Relaxed structures from a DFT study of interstitial O near the interface of amorphous HfO2 on amorphous In2O3

They can include metastable forms and reference structures, such as a clean host or a free molecule. Learned potentials proposed many of the starting structures, and made any amorphous part.

A periodic cell (Hf40In52O159, charge +1, net moment 1 μB), relaxed in r2SCAN:
251
Lattice="11 0 0 0 11 0 0 0 26.2338" pbc="T T T"
O 7.691 3.776 0.035
O 10.905 9.482 0.012
Hf 7.708 8.159 0.171
O 5.926 9.522 0.197
O 9.509 7.185 0.285
O 10.828 4.466 0.437
Hf 6.127 5.145 0.363
In 1.638 5.579 0.543
In 9.813 0.194 0.638
O 1.05 0.8 0.587
O 3.96 5.92 0.589
O 7.716 0.98 0.733
O 2.623 3.625 0.98
O 2.877 9.652 1.098
In 5.735 0.364 1.365
In 0.711 2.833 1.439
O 3.78 1.271 1.593
O 6.477 7.084 1.577
In 4.562 8.441 1.606
O 8.639 9.391 1.631
In 10.75 8.275 1.867
O 9.867 1.907 1.95
O 1.543 7.16 2.023
In 7.914 2.808 2.151
O 5.607 4.476 2.166
In 2.128 0.097 2.447
O 6.098 1.898 2.736
In 4.156 3.01 2.738
O 0.956 4.702 2.876
O 8.191 4.745 2.956
O 5.543 9.92 3.038
O 0.229 10.097 3.044
O 1.361 1.897 3.309
In 7.531 9.179 3.33
O 4.304 7.349 3.425
In 6.374 5.942 3.494
In 10.088 5.296 3.583
O 10.023 7.426 3.713
In 2.332 6.375 3.764
In 10.276 1.419 3.971
O 8.234 2.013 4.185
O 3.47 4.468 4.171
O 7.164 7.571 4.473
O 2.681 10.505 4.498
In 6.322 0.955 4.669
O 4.324 1.974 4.685
In 1.541 3.574 4.664
O 10.409 3.408 4.772
In 4.215 8.971 4.87
O 7.85 10.442 4.922
In 0.782 9.531 5.021
O 2.24 7.988 5.243
O 6.382 4.995 5.437
In 8.272 3.572 5.61
O 1.263 5.555 5.559
In 8.942 7.48 5.643
O 10.693 0.408 5.698
O 9.214 5.462 5.663
In 4.761 3.693 5.85
In 3.175 0.823 6.142
O 5.091 10.637 6.113
O 6.645 2.392 6.289
O 1.799 2.503 6.427
O 10.348 8.851 6.449
O 4.599 7.88 6.662
In 8.969 10.495 6.668
In 10.752 4.918 7.014
In 2.604 6.689 6.987
In 5.999 6.306 7.192
O 7.572 7.873 7.18
O 4.157 5.166 7.255
O 9.61 3.083 7.427
In 0.31 1.552 7.543
O 4.168 2.29 7.489
O 1.865 10.851 7.61
In 5.971 1.355 7.942
In 5.721 9.301 7.887
O 1.558 4.99 8.129
O 7.381 10.749 8.058
O 10.074 6.442 8.292
O 10.101 0.072 8.391
In 2.947 3.58 8.576
O 7.274 5.108 8.594
O 1.684 7.669 8.559
In 0.37 9.25 8.585
O 4.69 10.906 9.01
In 8.269 7.145 9.086
O 5.943 7.603 9.112
O 1.487 2.128 9.363
In 8.691 3.471 9.352
In 2.651 0.313 9.607
O 6.609 2.349 9.656
In 0.698 6.045 9.71
O 9.556 8.838 9.686
O 10.454 4.334 9.959
In 8.611 10.782 10
O 4.038 4.177 10.192
In 6.031 4.455 10.199
O 1.338 9.953 10.44
O 9.322 1.782 10.626
O 6.677 9.977 10.816
In 5.565 0.766 10.905
In 0.347 2.865 11.092
O 7.923 7.28 11.181
In 5.685 7.979 11.171
O 3.589 1.112 11.337
O 7.841 4.247 11.296
O 3.571 7.423 11.251
O 0.46 7.14 11.441
O 1.664 4.72 11.519
O 5.736 5.877 11.743
In 9.689 8.255 11.809
In 1.994 8.587 11.874
In 3.648 5.413 11.961
O 9.034 10.271 12.062
In 8.275 2.568 12.426
O 6.733 1.162 12.522
O 0.964 1.586 12.743
In 7.68 5.84 12.748
O 10.228 3.672 12.86
In 0.225 5.501 12.945
In 3.039 2.24 13.034
O 4.451 3.701 13.112
O 5.838 8.671 13.185
In 7.211 10.238 13.248
O 0.212 9.042 13.286
In 10.489 10.987 13.334
O 9.504 6.787 13.406
O 3.13 9.086 13.551
O 9.272 1.569 14.015
O 7.209 3.515 14.151
O 1.595 3.95 14.22
O 3.982 6.095 14.155
O 3.663 1.026 14.597
Hf 0.126 2.664 14.602
O 6.716 6.048 14.575
O 0.791 6.458 14.729
Hf 4.531 8.105 14.713
O 8.759 9.311 14.685
Hf 5.398 4.344 14.794
In 2.253 10.452 14.819
O 0.506 0.559 15.14
Hf 10.455 8.041 15.127
O 6.904 0.372 15.152
Hf 2.434 5.527 15.514
Hf 7.94 2.233 15.602
O 9.688 3.665 15.631
O 1.207 8.854 15.715
O 6.179 8.455 15.84
O 3.595 3.878 15.924
O 3.865 9.774 16.085
Hf 4.936 0.642 16.189
O 5.905 2.631 16.244
O 9.243 6.566 16.26
O 3.352 7.2 16.325
Hf 7.158 6.866 16.435
Hf 8.098 10.101 16.489
O 9.14 0.867 16.595
O 0.89 2.467 16.604
O 5.705 5.388 16.699
O 10.068 9.425 16.916
Hf 9.407 4.766 17.269
Hf 0.086 0.78 17.398
O 1.738 5.082 17.361
Hf 2.293 8.552 17.37
O 8.046 3.263 17.455
O 6.263 10.744 17.479
O 3.666 1.201 17.618
Hf 2.574 3.146 17.636
O 7.852 8.4 17.759
O 1.532 10.441 17.871
Hf 6.249 4.014 17.985
O 0.675 7.512 18.11
O 7.66 5.644 18.232
O 4.405 3.478 18.542
O 10.61 4.477 18.78
Hf 9.949 8.646 18.816
O 8.495 10.405 18.835
O 10.078 1.59 19.048
O 1.496 1.694 18.955
Hf 6.588 9.696 19.116
O 3.182 9.067 19.194
Hf 1.212 5.851 19.342
Hf 2.923 0.179 19.352
O 5.842 7.867 19.367
O 2.133 3.916 19.628
O 3.155 6.283 19.566
O 9.068 7.212 19.896
O 4.971 10.764 19.874
Hf 0.243 2.954 20.125
O 6.157 4.481 20.071
Hf 7.156 6.418 20.181
O 10.524 9.932 20.254
Hf 8.959 0.618 20.436
Hf 4.107 3.719 20.507
Hf 4.02 7.693 20.502
O 7.237 1.839 20.616
O 0.508 7.453 20.62
O 3.693 1.743 20.762
O 7.181 10.28 21.068
O 0.289 4.928 21.17
O 1.965 10.766 21.218
O 8.433 5.153 21.288
O 9.598 2.507 21.382
Hf 5.616 0.832 21.466
O 5.486 6.647 21.467
Hf 0.868 9.113 21.733
Hf 9.921 6.547 21.811
Hf 7.466 3.524 21.858
O 1.115 2.477 21.979
O 3.208 4.75 21.973
O 7.799 7.609 21.986
O 2.778 8.095 22.033
O 5.392 2.896 22.141
O 9.346 0.136 22.39
O 10.017 8.527 22.624
O 4.318 0.007 22.731
Hf 2.505 1.093 22.803
Hf 8.07 9.559 22.861
Hf 1.354 4.47 22.986
O 6.46 4.82 23.223
O 0.699 6.477 23.159
Hf 10.286 1.78 23.287
Hf 6.437 6.852 23.333
O 6.868 0.356 23.576
O 8.26 2.922 23.616
Hf 4.441 4.437 23.619
O 6.17 8.88 23.612
O 0.848 0.592 23.809
O 3.024 2.852 23.794
O 4.509 6.494 23.847
O 1.127 9.029 23.849
O 9.274 6.266 23.884
O 10.836 3.636 24.006
Hf 2.597 7.329 24.021
O 2.505 5.231 24.523
Hf 5.033 10.336 24.529
Hf 10.469 7.872 24.682
O 3.497 9.024 24.785
O 8.598 9.029 24.789
O 3.144 0.487 24.868
O 9.392 1.161 25.047
Hf 7.435 1.723 25.045
In 9.39 4.66 25.202
O 6.916 6.571 25.356
O 5.004 3.91 25.514
Hf 1.808 10.122 25.55
O 5.477 1.176 25.582
O 1.219 7.283 25.608
In 3.535 2.28 25.87
O 3.927 7.115 26.212

A periodic cell (Hf40In52O159, charge +1, net moment 1 μB), relaxed in r2SCAN:
251
Lattice="11 0 0 0 11 0 0 0 26.2338" pbc="T T T"
O 10.857 9.409 0.007
O 9.383 7.066 0.215
Hf 7.612 8.129 0.225
O 5.806 9.412 0.256
Hf 5.729 5.345 0.378
O 0.003 4.479 0.483
In 9.778 0.157 0.619
O 1.035 0.739 0.567
O 3.995 6.263 0.624
O 7.709 0.83 0.716
In 1.934 5.471 0.673
O 2.724 3.535 1.032
O 2.888 9.688 1.081
In 5.719 0.269 1.406
In 0.733 2.759 1.377
In 4.301 8.184 1.398
O 3.796 1.22 1.617
O 6.531 7.105 1.663
O 8.658 9.296 1.667
O 9.868 1.886 1.904
In 10.691 8.277 1.912
O 1.539 7.189 2.034
In 7.919 2.842 2.072
O 5.679 4.482 2.167
In 2.148 0.089 2.468
O 6.13 1.916 2.661
In 4.228 2.988 2.742
O 8.323 4.729 2.947
O 1.111 4.798 2.902
O 0.249 10.094 3.06
O 1.365 1.912 3.267
O 5.643 10.106 3.254
O 4.249 7.475 3.393
In 7.509 9.146 3.367
In 6.576 5.873 3.481
In 10.197 5.279 3.614
O 10.082 7.398 3.745
In 2.393 6.413 3.826
In 10.28 1.401 3.935
O 8.255 2.021 4.13
O 3.544 4.461 4.186
O 7.217 7.526 4.516
O 2.698 10.531 4.512
In 6.363 0.911 4.602
O 4.373 1.954 4.678
O 10.478 3.394 4.722
In 1.613 3.566 4.658
In 4.258 9.02 4.853
O 7.948 10.431 4.925
In 0.816 9.558 5.055
O 2.26 8.014 5.293
O 6.463 4.958 5.433
In 8.329 3.541 5.591
O 1.312 5.543 5.583
O 10.725 0.429 5.691
O 9.277 5.439 5.674
In 9.005 7.463 5.682
In 4.827 3.677 5.842
In 3.221 0.829 6.158
O 5.12 10.647 6.175
O 6.701 2.345 6.257
O 1.843 2.511 6.433
O 10.388 8.858 6.475
O 4.642 7.876 6.636
In 9.003 10.502 6.681
In 10.799 4.915 7.048
In 2.657 6.702 7.015
O 4.214 5.163 7.248
In 6.048 6.307 7.157
O 7.611 7.86 7.195
O 9.649 3.074 7.408
In 0.345 1.548 7.534
O 4.217 2.298 7.485
O 1.891 10.852 7.607
In 6.008 1.325 7.907
In 5.732 9.291 7.896
O 7.413 10.724 8.085
O 1.61 5.006 8.151
O 10.115 6.468 8.293
O 10.133 0.075 8.399
In 2.985 3.575 8.566
O 7.307 5.112 8.589
O 1.727 7.678 8.59
In 0.385 9.237 8.592
O 4.708 10.908 9.02
In 8.293 7.137 9.099
O 5.956 7.598 9.117
In 8.698 3.458 9.332
O 1.514 2.132 9.359
In 2.665 0.308 9.605
O 6.634 2.353 9.621
In 0.731 6.05 9.728
O 9.57 8.839 9.698
O 10.472 4.329 9.91
In 8.629 10.782 9.999
O 4.057 4.164 10.201
In 6.046 4.469 10.18
O 1.343 9.961 10.447
O 9.335 1.786 10.626
O 6.684 9.977 10.848
In 5.582 0.781 10.88
In 0.353 2.877 11.076
O 7.929 7.28 11.19
In 5.692 7.979 11.176
O 3.603 1.103 11.334
O 7.852 4.255 11.282
O 3.576 7.422 11.261
O 1.665 4.73 11.515
O 0.461 7.146 11.456
O 5.742 5.874 11.746
In 9.689 8.263 11.819
In 1.999 8.592 11.874
In 3.656 5.412 11.96
O 9.037 10.284 12.063
In 8.277 2.579 12.415
O 6.729 1.184 12.511
O 0.967 1.608 12.738
O 10.226 3.687 12.846
In 7.683 5.835 12.754
In 3.046 2.229 13.012
In 0.233 5.511 12.958
O 4.431 3.709 13.126
O 5.827 8.673 13.195
In 7.196 10.249 13.225
In 10.492 0.01 13.32
O 0.204 9.06 13.292
O 9.503 6.792 13.416
O 3.117 9.091 13.558
O 9.267 1.586 14.01
O 7.199 3.533 14.144
O 1.571 3.988 14.229
O 3.98 6.105 14.17
O 3.646 1.034 14.592
Hf 0.117 2.684 14.598
O 6.716 6.056 14.583
O 0.785 6.483 14.739
Hf 4.521 8.118 14.721
O 8.73 9.311 14.677
Hf 5.385 4.359 14.799
In 2.237 10.459 14.82
O 6.888 0.387 15.14
O 0.498 0.579 15.136
Hf 10.437 8.054 15.12
Hf 2.422 5.546 15.527
Hf 7.926 2.248 15.593
O 9.675 3.68 15.63
O 1.186 8.87 15.723
O 3.575 3.891 15.934
O 6.166 8.464 15.857
O 3.85 9.79 16.087
Hf 4.915 0.661 16.182
O 5.888 2.647 16.238
O 9.236 6.576 16.274
O 3.335 7.22 16.338
Hf 7.146 6.871 16.438
Hf 8.074 10.114 16.471
O 9.123 0.876 16.584
O 0.873 2.488 16.604
O 5.688 5.399 16.706
O 10.046 9.435 16.899
Hf 9.397 4.773 17.276
Hf 0.07 0.798 17.39
O 1.72 5.104 17.378
Hf 2.266 8.568 17.376
O 8.029 3.274 17.451
O 6.244 10.763 17.466
O 3.644 1.216 17.613
Hf 2.555 3.164 17.641
O 7.843 8.411 17.766
O 1.51 10.458 17.875
Hf 6.229 4.021 17.99
O 7.647 5.65 18.232
O 0.655 7.536 18.152
O 4.382 3.488 18.554
O 10.593 4.492 18.801
Hf 9.897 8.661 18.791
O 8.468 10.424 18.824
O 10.066 1.597 19.04
O 1.479 1.713 18.956
Hf 6.558 9.716 19.1
O 3.173 9.078 19.188
Hf 2.904 0.198 19.351
Hf 1.194 5.865 19.367
O 5.831 7.874 19.352
O 2.106 3.932 19.645
O 3.148 6.275 19.584
O 9.085 7.195 19.891
O 4.946 10.781 19.872
Hf 0.223 2.964 20.133
O 6.13 4.5 20.069
Hf 7.147 6.427 20.178
O 10.49 9.922 20.249
Hf 8.924 0.644 20.424
Hf 4.066 3.744 20.516
Hf 4.03 7.702 20.474
O 7.193 1.842 20.59
O 0.527 7.449 20.687
O 3.649 1.759 20.768
O 7.148 10.286 21.045
O 0.267 4.936 21.208
O 1.926 10.773 21.209
O 9.57 2.521 21.349
O 8.41 5.161 21.291
Hf 5.58 0.842 21.481
O 5.474 6.655 21.47
Hf 0.814 9.143 21.73
Hf 7.434 3.519 21.84
Hf 9.897 6.537 21.814
O 1.062 2.493 22.018
O 3.16 4.755 22.013
O 7.776 7.628 21.957
O 2.792 8.121 22.018
O 5.343 2.904 22.139
O 9.302 0.154 22.372
O 9.962 8.564 22.616
O 4.264 10.986 22.712
Hf 2.455 1.091 22.812
Hf 7.988 9.602 22.838
Hf 1.301 4.452 23.059
O 6.447 4.797 23.22
O 0.676 6.472 23.216
Hf 10.217 1.811 23.288
Hf 6.468 6.82 23.331
O 6.788 0.342 23.534
O 8.191 2.768 23.51
Hf 4.426 4.412 23.624
O 6.143 8.851 23.598
O 0.796 0.547 23.782
O 2.962 2.85 23.835
O 9.189 6.299 23.863
O 4.525 6.469 23.871
Hf 2.655 7.32 23.897
O 1.09 8.937 23.884
O 10.723 3.685 24.043
Hf 5.039 10.335 24.496
O 2.486 5.27 24.574
Hf 10.277 7.965 24.627
O 3.128 0.441 24.846
O 3.555 8.96 24.757
O 8.515 9.058 24.802
O 9.371 1.151 25.044
Hf 7.43 1.777 25.107
In 9.417 4.835 25.421
O 6.819 6.579 25.386
O 4.985 3.853 25.502
Hf 1.787 10.082 25.549
O 5.489 1.113 25.606
O 0.817 6.997 25.771
In 3.589 2.201 25.878
O 1.926 7.807 25.948
O 7.776 3.664 26.214

A periodic cell (Hf40In52O159, charge +2), relaxed in r2SCAN:
251
Lattice="11 0 0 0 11 0 0 0 26.2338" pbc="T T T"
O 10.864 9.415 0.007
O 9.393 7.081 0.233
Hf 7.615 8.136 0.226
O 5.814 9.414 0.26
Hf 5.774 5.323 0.37
O 0.033 4.482 0.467
In 9.788 0.166 0.631
O 1.042 0.742 0.58
In 1.977 5.469 0.588
O 4.034 6.253 0.596
O 7.713 0.858 0.732
O 2.735 3.537 1.041
O 2.889 9.67 1.087
In 5.723 0.269 1.411
In 0.743 2.774 1.402
In 4.314 8.169 1.379
O 3.796 1.211 1.622
O 6.548 7.095 1.657
O 8.66 9.312 1.661
O 9.877 1.898 1.919
In 10.693 8.246 1.889
O 1.523 7.105 2.02
In 7.917 2.836 2.081
O 5.679 4.474 2.167
In 2.147 0.079 2.47
O 6.128 1.91 2.679
In 4.229 2.982 2.743
O 1.068 4.751 2.917
O 8.304 4.71 2.998
O 0.261 10.06 3.047
O 1.366 1.898 3.287
O 5.642 10.102 3.26
O 4.258 7.455 3.378
In 7.514 9.148 3.358
In 6.547 5.878 3.481
In 10.18 5.281 3.635
O 10.07 7.398 3.74
In 2.4 6.388 3.809
In 10.277 1.397 3.947
O 8.256 2.01 4.141
O 3.53 4.457 4.182
O 7.195 7.533 4.513
O 2.695 10.515 4.518
In 6.357 0.9 4.611
O 4.359 1.952 4.683
In 1.611 3.55 4.67
O 10.473 3.387 4.755
In 4.261 9.008 4.838
O 7.948 10.418 4.93
In 0.808 9.53 5.041
O 2.261 7.991 5.273
O 6.449 4.962 5.436
In 8.31 3.551 5.583
O 1.308 5.532 5.581
O 10.73 0.409 5.691
O 9.271 5.447 5.695
In 8.982 7.472 5.663
In 4.822 3.668 5.846
In 3.215 0.816 6.159
O 5.119 10.643 6.175
O 6.692 2.348 6.257
O 1.841 2.508 6.446
O 10.386 8.837 6.483
O 4.635 7.871 6.631
In 9.004 10.491 6.683
In 10.802 4.901 7.04
In 2.656 6.691 6.998
O 4.206 5.156 7.25
In 6.041 6.305 7.154
O 7.609 7.853 7.198
O 9.644 3.076 7.419
In 0.337 1.544 7.535
O 4.211 2.287 7.49
O 1.887 10.849 7.618
In 6.007 1.323 7.907
In 5.726 9.293 7.885
O 7.413 10.722 8.088
O 1.602 4.998 8.154
O 10.112 6.418 8.345
O 10.129 0.075 8.401
In 2.982 3.568 8.564
O 7.3 5.121 8.594
O 1.701 7.66 8.571
In 0.39 9.252 8.595
O 4.71 10.905 9.024
In 8.276 7.144 9.106
O 5.948 7.61 9.118
In 8.684 3.462 9.33
O 1.502 2.133 9.364
In 2.666 0.312 9.607
O 6.628 2.36 9.62
O 9.569 8.833 9.691
In 0.763 6.036 9.752
O 10.455 4.343 9.93
In 8.629 10.783 9.997
O 4.047 4.17 10.202
In 6.035 4.473 10.18
O 1.351 9.955 10.444
O 9.332 1.797 10.623
In 5.58 0.789 10.876
O 6.683 9.987 10.859
In 0.344 2.864 11.077
O 7.917 7.293 11.195
O 3.555 7.422 11.245
In 5.683 7.989 11.173
O 3.603 1.106 11.332
O 7.839 4.265 11.284
O 1.657 4.731 11.507
O 0.458 7.147 11.461
O 5.729 5.885 11.743
In 9.686 8.266 11.815
In 1.983 8.598 11.889
In 3.649 5.409 11.966
O 9.039 10.289 12.054
In 8.276 2.589 12.415
O 6.728 1.19 12.508
O 0.967 1.609 12.745
O 10.224 3.688 12.835
In 7.671 5.844 12.755
In 3.046 2.224 13.01
In 0.225 5.513 12.961
O 4.425 3.711 13.125
O 5.815 8.677 13.191
In 7.192 10.249 13.219
In 10.474 0.001 13.346
O 0.201 9.059 13.292
O 9.494 6.793 13.414
O 3.108 9.085 13.568
O 9.267 1.594 14.009
O 7.194 3.533 14.142
O 1.558 4.006 14.225
O 3.972 6.11 14.166
O 3.65 1.033 14.592
Hf 0.118 2.685 14.596
O 6.705 6.056 14.584
O 0.783 6.496 14.738
Hf 4.52 8.12 14.725
O 8.733 9.328 14.659
Hf 5.379 4.356 14.804
In 2.239 10.466 14.829
O 6.888 0.389 15.135
O 0.499 0.582 15.141
Hf 10.419 8.047 15.117
Hf 2.417 5.55 15.526
Hf 7.927 2.248 15.594
O 9.672 3.682 15.622
O 1.175 8.873 15.729
O 6.175 8.467 15.847
O 3.57 3.894 15.928
O 3.849 9.79 16.09
Hf 4.918 0.666 16.185
O 5.888 2.648 16.237
O 9.226 6.57 16.264
O 3.329 7.227 16.336
Hf 7.144 6.869 16.444
Hf 8.072 10.114 16.465
O 9.129 0.871 16.58
O 0.874 2.5 16.599
O 5.686 5.397 16.708
O 10.039 9.399 16.881
Hf 9.397 4.771 17.275
Hf 0.076 0.816 17.395
O 1.722 5.109 17.377
Hf 2.273 8.573 17.387
O 8.033 3.272 17.45
O 6.249 10.766 17.463
O 3.644 1.221 17.612
Hf 2.558 3.17 17.643
O 7.84 8.412 17.759
O 1.505 10.463 17.868
Hf 6.234 4.021 17.994
O 7.651 5.65 18.233
O 0.66 7.543 18.157
O 4.385 3.494 18.55
O 10.595 4.495 18.798
Hf 9.902 8.663 18.797
O 8.48 10.421 18.818
O 10.064 1.606 19.04
O 1.479 1.719 18.951
Hf 6.565 9.719 19.101
O 3.174 9.088 19.187
Hf 2.908 0.205 19.352
Hf 1.198 5.865 19.367
O 5.836 7.879 19.351
O 2.111 3.935 19.644
O 3.148 6.288 19.581
O 9.082 7.207 19.895
O 4.951 10.783 19.869
Hf 0.222 2.969 20.134
O 6.134 4.502 20.07
Hf 7.148 6.428 20.183
O 10.498 9.928 20.248
Hf 8.928 0.646 20.425
Hf 4.073 3.747 20.514
Hf 4.032 7.712 20.476
O 7.199 1.846 20.591
O 0.526 7.451 20.683
O 3.659 1.762 20.76
O 7.156 10.289 21.043
O 0.269 4.934 21.204
O 1.93 10.782 21.207
O 8.419 5.162 21.288
O 9.574 2.522 21.355
Hf 5.583 0.848 21.477
O 5.473 6.66 21.464
Hf 0.822 9.149 21.73
Hf 7.443 3.522 21.843
Hf 9.9 6.54 21.815
O 1.069 2.495 22.014
O 3.168 4.756 22.01
O 7.78 7.62 21.97
O 2.796 8.14 22.016
O 5.348 2.908 22.14
O 9.306 0.157 22.374
O 9.967 8.568 22.615
O 4.27 10.996 22.714
Hf 2.458 1.092 22.815
Hf 7.991 9.607 22.839
Hf 1.313 4.441 23.047
O 6.452 4.808 23.216
O 0.716 6.476 23.171
Hf 10.219 1.813 23.296
Hf 6.449 6.833 23.331
O 6.797 0.351 23.54
O 8.197 2.781 23.52
Hf 4.436 4.408 23.621
O 6.142 8.864 23.591
O 0.798 0.554 23.786
O 2.966 2.851 23.832
O 9.244 6.302 23.875
O 4.515 6.47 23.861
Hf 2.649 7.325 23.898
O 1.092 8.95 23.88
O 10.736 3.688 24.043
Hf 5.043 10.347 24.496
O 2.491 5.261 24.574
Hf 10.281 7.992 24.63
O 3.131 0.444 24.85
O 3.562 8.968 24.756
O 8.515 9.068 24.804
O 9.371 1.155 25.052
Hf 7.432 1.783 25.11
In 9.432 4.84 25.424
O 6.838 6.584 25.375
O 4.996 3.845 25.496
O 5.493 1.114 25.615
Hf 1.794 10.08 25.556
O 0.816 6.99 25.723
In 3.591 2.201 25.882
O 1.937 7.806 25.927
O 7.771 3.695 26.226

A periodic cell (Hf40In52O159, charge +2), relaxed in r2SCAN:
251
Lattice="11 0 0 0 11 0 0 0 26.2338" pbc="T T T"
O 10.902 9.49 0.045
Hf 7.71 8.11 0.149
O 5.897 9.412 0.184
Hf 5.633 5.365 0.349
O 9.529 7.183 0.336
O 10.927 4.517 0.407
In 1.867 5.547 0.503
In 9.747 0.184 0.64
O 1.101 0.761 0.573
O 7.695 0.849 0.705
O 3.948 6.358 0.682
O 2.945 9.312 0.915
O 2.691 3.567 0.985
In 0.688 2.798 1.223
In 5.739 0.265 1.371
O 3.763 1.146 1.612
In 4.679 8.166 1.578
O 6.574 7.113 1.663
O 8.575 9.386 1.651
O 9.841 1.958 1.843
In 10.539 8.43 1.909
In 7.87 2.915 2.055
O 5.66 4.475 2.135
O 1.632 7.917 2.302
O 2.412 9.099 2.273
In 2.033 0.297 2.523
O 6.104 1.881 2.663
In 4.181 2.993 2.704
O 1.14 5.378 2.658
O 8.279 4.807 2.942
O 5.478 9.84 3.008
O 0.068 10.375 3.098
O 1.355 2.152 3.184
In 7.468 9.182 3.369
In 10.175 5.422 3.506
In 6.5 5.919 3.495
O 4.377 7.337 3.541
O 10.076 7.542 3.746
In 10.249 1.487 3.882
In 2.47 6.466 3.872
O 8.237 2.137 4.121
O 3.489 4.47 4.145
O 10.493 3.542 4.521
O 7.237 7.562 4.513
O 2.614 10.651 4.513
In 6.352 1.05 4.651
O 4.358 2.018 4.665
In 1.582 3.665 4.667
In 4.212 9.072 4.86
O 7.843 10.528 4.88
In 0.754 9.656 5.038
O 2.244 8.115 5.279
O 6.438 5.018 5.438
In 8.31 3.661 5.562
O 9.31 5.515 5.628
O 1.312 5.617 5.558
O 10.651 0.561 5.686
In 8.987 7.523 5.705
In 4.79 3.748 5.833
O 5.085 10.699 6.088
In 3.194 0.893 6.171
O 6.696 2.437 6.281
O 1.803 2.575 6.415
O 10.338 8.963 6.45
In 8.953 10.607 6.645
O 4.608 7.956 6.664
In 10.79 4.998 7.047
In 2.65 6.798 7.032
O 4.184 5.237 7.22
In 6.016 6.372 7.18
O 7.58 7.92 7.199
O 9.639 3.162 7.351
In 0.314 1.611 7.538
O 4.191 2.371 7.464
O 1.854 10.915 7.602
In 5.984 1.418 7.931
In 5.715 9.357 7.912
O 7.372 10.798 8.044
O 1.605 5.086 8.131
O 10.092 6.538 8.278
O 10.088 0.136 8.385
In 2.956 3.635 8.569
O 7.294 5.156 8.588
O 1.686 7.751 8.584
In 0.344 9.309 8.594
O 4.676 10.98 8.983
In 8.268 7.191 9.101
O 5.93 7.638 9.111
O 1.498 2.184 9.349
In 8.69 3.509 9.322
In 2.635 0.356 9.613
O 6.62 2.4 9.646
In 0.716 6.099 9.723
O 9.543 8.889 9.694
O 10.477 4.359 9.872
In 8.598 10.825 9.998
O 4.049 4.216 10.182
In 6.042 4.505 10.192
O 1.32 10.002 10.452
O 9.319 1.829 10.607
O 6.652 10.01 10.788
In 5.556 0.81 10.897
In 0.339 2.91 11.077
O 7.911 7.321 11.188
O 3.553 7.435 11.237
In 5.663 8.006 11.171
O 3.582 1.139 11.339
O 7.854 4.289 11.289
O 0.441 7.174 11.449
O 1.648 4.76 11.504
O 5.729 5.906 11.745
In 9.675 8.29 11.819
In 1.987 8.614 11.865
In 3.644 5.427 11.966
O 9.017 10.305 12.057
In 8.271 2.6 12.419
O 6.738 1.184 12.506
O 0.949 1.61 12.724
In 7.668 5.873 12.747
O 10.224 3.697 12.846
In 0.22 5.524 12.95
In 3.024 2.245 13.051
O 4.442 3.705 13.106
O 5.822 8.688 13.186
In 7.197 10.256 13.24
In 10.496 0.015 13.302
O 0.2 9.064 13.29
O 9.496 6.803 13.409
O 3.115 9.074 13.552
O 9.268 1.584 14.005
O 7.196 3.501 14.158
O 1.595 3.944 14.21
O 3.966 6.091 14.159
O 3.644 1.015 14.601
Hf 0.115 2.67 14.598
O 6.702 6.033 14.576
O 0.774 6.444 14.748
Hf 4.52 8.102 14.719
O 8.725 9.295 14.67
Hf 5.39 4.327 14.794
In 2.237 10.432 14.826
O 6.887 0.363 15.147
O 0.499 0.559 15.127
Hf 10.43 8.038 15.118
Hf 2.426 5.515 15.521
Hf 7.932 2.218 15.601
O 9.68 3.66 15.637
O 1.189 8.834 15.721
O 6.175 8.434 15.846
O 3.581 3.857 15.927
O 3.857 9.756 16.079
Hf 4.92 0.624 16.187
O 5.895 2.612 16.25
O 9.226 6.546 16.276
O 3.34 7.187 16.335
Hf 7.141 6.835 16.439
Hf 8.067 10.077 16.473
O 9.128 0.834 16.581
O 0.878 2.456 16.604
O 5.692 5.359 16.703
O 10.037 9.379 16.888
Hf 9.396 4.745 17.285
Hf 0.079 0.757 17.379
O 1.735 5.061 17.377
Hf 2.259 8.519 17.38
O 8.04 3.238 17.461
O 6.239 10.711 17.474
O 3.654 1.169 17.625
Hf 2.566 3.119 17.634
O 7.829 8.364 17.771
O 1.52 10.415 17.864
Hf 6.234 3.98 17.987
O 0.651 7.483 18.147
O 7.64 5.612 18.245
O 4.394 3.434 18.556
O 10.601 4.437 18.8
Hf 9.881 8.591 18.774
O 8.469 10.371 18.816
O 10.073 1.531 19.041
O 1.488 1.659 18.952
Hf 6.562 9.658 19.109
O 3.157 9.022 19.211
Hf 2.911 0.141 19.35
Hf 1.209 5.803 19.359
O 5.832 7.821 19.398
O 2.121 3.871 19.644
O 3.156 6.226 19.595
O 9.07 7.145 19.906
O 4.959 10.724 19.89
Hf 0.23 2.901 20.122
O 6.139 4.436 20.086
Hf 7.143 6.368 20.2
O 10.493 9.839 20.232
Hf 8.946 0.559 20.421
Hf 4.084 3.667 20.515
Hf 4.014 7.649 20.516
O 7.22 1.767 20.606
O 0.529 7.349 20.678
O 3.651 1.691 20.803
O 7.181 10.204 21.062
O 0.28 4.855 21.214
O 1.924 10.71 21.211
O 8.422 5.092 21.298
O 9.585 2.44 21.36
Hf 5.628 0.755 21.504
O 5.464 6.599 21.516
Hf 0.825 9.049 21.698
Hf 7.452 3.455 21.841
Hf 9.907 6.473 21.825
O 1.078 2.4 21.999
O 3.189 4.696 22.002
O 7.795 7.536 22.001
O 2.775 8.027 22.066
O 5.377 2.827 22.151
O 9.356 0.055 22.373
O 10.007 8.442 22.627
O 4.282 10.895 22.715
Hf 2.512 1.035 22.767
Hf 8.065 9.49 22.857
Hf 1.33 4.383 23.019
O 6.464 4.737 23.237
Hf 10.252 1.718 23.266
O 0.659 6.389 23.251
Hf 6.452 6.762 23.359
O 6.811 0.292 23.532
O 8.262 2.786 23.547
Hf 4.441 4.354 23.614
O 6.18 8.795 23.638
O 0.858 0.499 23.836
O 2.998 2.779 23.8
O 1.087 8.935 23.825
O 9.228 6.196 23.932
O 10.814 3.549 24.045
O 4.534 6.403 23.981
Hf 2.608 7.257 24.013
O 2.502 5.162 24.55
Hf 5.037 10.259 24.517
Hf 10.475 7.747 24.705
O 3.462 8.933 24.84
O 8.63 8.959 24.785
O 3.161 0.405 24.86
O 9.384 1.093 25.027
Hf 7.426 1.703 25.073
In 9.357 4.574 25.251
O 6.867 6.522 25.421
Hf 1.693 10.123 25.373
O 4.955 3.829 25.52
O 5.474 1.08 25.589
O 1.278 7.267 25.688
In 3.565 2.182 25.865
O 7.743 3.582 26.192
